Computed values

- HfAl2F8 (C2/m), at the lattice parameters of HfGa2F8: PET-MAD-S 1.6 (machine-learned potential) bulk modulus K 42 GPa